{"formula": "CuAu-ordered AlGaAs₂", "sg": "P4̄m2", "case": "(001) biaxial strain, ε = +1%", "xc": "PET-OMat-S (machine-learned potential)", "V/N [A^3/atom]": 23.9}
{"formula": "rhombohedral SnGe₃Te₄", "sg": "R3m", "xc": "PBEsol", "V/N [A^3/atom]": 27.8}